Simulation summary

ωB97M-V//ωB97X-D3(BJ) predicts that gaseous CoCp(SMe2)⁺ (quartet, cation of: (cyclopentadienyl)(dimethyl sulfide)cobalt) (remark: the doublet is spin-contaminated, so the true gap may differ much) has a doublet–quartet electronic energy gap (ED − EQ) of 0.50 eV.